Calculated properties

| crystal | system | theory | remark | result |
|---|---|---|---|---|
| the reaction CH3C(CH2)(CH3)NH2* → CH3C(CH)(CH3)NH2* + H* on Ir(111) | - | RPBE//rev-vdW-DF2 | not checked against measurements | reaction energy for separately adsorbed reactants and products -0.16 eV |
| freestanding (001)-oriented tetragonal Hf₀.₅Zr₀.₅O₂ (P42/nmc) thin film with a thickness of 4 cation layers | indexed on a 3.6 × 3.6 × 5.2 Å cell, Hf and Zr in alternate planes, in-plane lattice relaxed, with areas as cut, bare | r²SCAN on r²SCAN+rVV10 geometries | not checked against measurements | energy of the parent bulk crystal relative to the bulk monoclinic (P21/c) phase 113.7 meV per cation |
| NHNH* → 2 NH* on Mo(110) | - | harmonic transition-state theory on optB88-vdW//rev-vdW-DF2 | the same calculation in rev-vdW-DF2 missed its lab check on barriers | 200 °C forward rate constant, log10(k/s⁻¹) 11.8; 300 °C forward rate constant, log10(k/s⁻¹) 12.1; 400 °C forward rate constant, log10(k/s⁻¹) 12.3; log10 of the backward rate constant in site⁻¹ s⁻¹ at 300 °C and unit coverages -10.4; log10 of the reaction probability per gas-surface collision at 300 °C 0.0 |
| the reaction P2* → 2 P* on Ru(10-15) | - | optB88-vdW//rev-vdW-DF2 | the same calculation in rev-vdW-DF2 missed its lab check; the saddle has no imaginary mode on a rigid slab; the top lies below the separated reactants or products | energy barrier for the surface reaction from the adsorbed initial state -0.01 eV |